First-principles data

Task: estimate the vdW-DF-cx result for As1 Na3 P1 Sb1 Sr3 (space group P-6) (remark: doubtful: it includes the strain energy of another functional's geometry).
Answer: ΔH_mix relative to Na3Sr3P2Sb (P-62m) and Na3Sr3As2Sb (P-62m) 0.718 meV per atom